Calculated properties

crystal	space group	method	remark	ω_max(Γ) [cm⁻¹]
ScHf2Rh3	#123	HISS	without LO-TO splitting	257
HfW2C2	#166	PET-MAD-S 1.6 (machine-learned potential)	without LO-TO splitting	636